Computed values

[r2SCAN+SOC] Te₈Ti₅ (space group C2/m, No. 12), neutral carbon interstitial defect, Te-rich environment, 26 atoms per supercell (remark: doubtful: it includes the strain energy of another functional's geometry): formation energy E_f = 1.79 eV
[DFT (PBEsol)] GaNi₄Zr (space group F-43m, No. 216), gallium-site cadmium, on 1 of 4 sublattice sites: density of states N(E) averaged over approximately EF ± 0.4 eV = 0.798 states/eV per atom
[DFT (r2SCAN)] AgSn4Se5 (space group I4/m), (110) surface, 13.0 Å film: work function φ = 4.64 eV
[DFT (PBEsol)] AuBa₂IO₂(11-20) surface (space group R-3m, No. 166), 8.7 Å thick layer: ionisation energy = 3.71 eV